DFT results

crystal	case	functional	remark	quadrupole coupling C_Q of ⁶⁷Zn [MHz]	field-gradient asymmetry η
a-InGaZnO₄ (low density, 5.53 g/cc)	Zn atom (with a share of the trapped electrons; neighbours O at 1.97, 2.06 and 2.09 Å; nearest metal In at 2.58 Å; 2.43 Å from the defect) at interstitial H (charge -1; as a hydroxyl; nearest metals Zn at 2.4 Å, Zn at 2.5 Å, Zn at 2.7 Å, In at 3.2 Å and Ga at 3.3 Å)	LAK on r²SCAN geometries	such values missed their lab check; a learned potential made the glass; it may ionize in a larger cell; metals trap two of the electrons, and in HSE06 such forms are almost never as stable as charge +1; includes a lasting rearrangement of the glass	20.1	0.55